Ag diffusion along the Σ5 (310)[001] symmetric tilt grain boundary in fcc Cu / PBEsol (remark: the same calculation in r2SCAN missed its lab check) / Ag_Cu–V_Cu pair migration barrier along [001] 1.16 eV / Ag_Cu–V_Cu pair migration barrier along [1-30] 1.34 eV